[r2SCAN meta-GGA] trigonal YGeTaO6 (P312), -1% biaxial strain in the (0001) plane (remark: doubtful): hole effective mass (harmonic mean over directions) = 2.280 m0
[DFT-LDA] Ba2Bi2O5 (P21/c): hole effective mass (harmonic mean over directions) = 1.413 m0
[DFT (PBEsol)] trigonal CaZn5O6 (P3m1): hole effective mass (harmonic mean over directions) = 0.784 m0
[DFT (PBEsol)] hexagonal Bi2Si3O9 (P6_3/m): hole effective mass (harmonic mean over directions) = 1.951 m0
[optB88-vdW] tetragonal CsNa2PO4 (I-42m), on the lattice of CsNa2VO4 (remark: doubtful): hole effective mass (harmonic mean over directions) = 2.362 m0
[EV93] tetragonal Mg2LiAlSe4 (I-42m): hole effective mass (harmonic mean over directions) = 0.767 m0
[HSE06 hybrid DFT] trigonal Ca3CdNb2O9 (P-3m1) (remark: doubtful): hole effective mass (harmonic mean over directions) = 1.542 m0
[DFT (PBEsol)] triclinic ordered Rb0.5K0.5HSO3 (P1) (remark: doubtful): hole effective mass (harmonic mean over directions) = 4.409 m0
[rSCAN] RbCuF6 (R-3m), on the lattice of RbAgF6: hole effective mass (harmonic mean over directions) = 5.569 m0
[r2SCAN meta-GGA] monoclinic ordered In0.6Sc0.4N (C2/m), +3% uniaxial strain along [001]: hole effective mass (harmonic mean over directions) = 0.474 m0, ΔE vs. the undeformed cell = 11.42 meV atom⁻¹, applied uniaxial stress (σ > 0 for tension) = 10.31 GPa
[AM05] rhombohedral Mg3Pb4S3Se4 (R3m): hole effective mass (harmonic mean over directions) = 0.241 m0
[r2SCAN meta-GGA] Zn2SnGeO6 (R3): hole effective mass (harmonic mean over directions) = 2.697 m0